Computed values

Task: estimate the DFT (LDA) result for a freestanding sheet of boron nitride (Fmm2) (2 layers thick).
Answer: m_h* (harmonic average over directions) 0.646 mₑ

Task: estimate the optB88-vdW result for the (100) surface of RhGe (Pnma) (8.5 Å film).
Answer: WF 4.82 eV

Task: estimate the PBE+D3(BJ) result for a freestanding sheet of tin zinc oxide (Sn3ZnO4) (Pmm2) (2 layers thick) (remark: doubtful).
Answer: CBM depth below vacuum 2.75 eV

Q: What does HSE06@PBE give for the (100) facet of ordered In0.2Ga0.8P (Imm2) (d_slab = 5.9 Å)?
A: The IP is 5.81 eV.

Task: estimate the DFT (LDA) result for the (010) surface of Fe2CoNi (Cm) (5.0 Å film) (remark: doubtful: it includes the strain energy of another functional's geometry).
Answer: surface formation energy 3.20 J/m^2

Q: What does DFT-PBE give for the (100) surface of rutile VO2 (P42/mnm) (9.2 Å film)?
A: The surface formation energy is 0.45 J/m^2.

Q: What does DFT (LDA) give for the (010) surface of Nb2VSn (Ama2) (7.3 Å film) (remark: doubtful: it includes the strain energy of another functional's geometry)?
A: The surface formation energy is 2.49 J/m^2.

Task: estimate the PBE+D3(BJ) result for TlGaTeS (R3m).
Answer: volume per atom 27.9 Å3/atom